First-principles data

CoFe3B4 [Pm, monoclinic]
functional: WC
mean density of states in a window of roughly ±0.2 eV centred on EF: 0.684 states/eV per atom
spin polarization near EF: -70.06 %
maximum local spin moment: 1.288 Bohr magnetons

InY2AlN4 [P-4m2, tetragonal], under uniaxial strain of +0.5% in the [100] direction
functional: HSE06@PBE
theoretical energy band gap: 1.20 eV

ZrV6Sb6 [P6/mmm, hexagonal]
functional: PBE
enthalpy of formation: -0.20 eV/atom

BiSb3Se2Te4, 2D form, εyy = +1.6%, other strain components zero, y in-plane and ⊥ shortest lattice vector
functional: HSE06
ionization potential (IP): 5.29 eV